First-principles data

Formula & Symmetry & System & Theory & Distance from H to its nearest atom (on the lowest site in the fault) [Å] & Distance from H to its nearest atom (far from the fault) [Å] \\
\hline
SiC & F-43m & interstitial H at the antiphase boundary on (110), after sliding sideways from the ideal structure, charge +1 & r2SCAN & 1.481 & 1.11 \\